Simulation summary

When RbKSc2As2O (I4mm) is calculated with DFT (r2SCAN), the formation enthalpy is -1.72 eV/atom. We ran DFT (PBEsol) on orthorhombic CaCu2O3 (Pmmn) (-3% strain applied along the [100] axis) and found that its theoretical bandgap is 0.00 eV. When Ti4AgAl5 (P4/mmm) (+1.6% uniaxial strain along [001]) is calculated with hybrid DFT (HSE06), the mean density of states in a window of roughly ±0.2 eV centred on E_F is 0.392 states/eV per atom. When orthorhombic AlGaS2Te (Pmm2) is calculated with TM (remark: doubtful), the conduction-band effective mass is 0.52 m_e.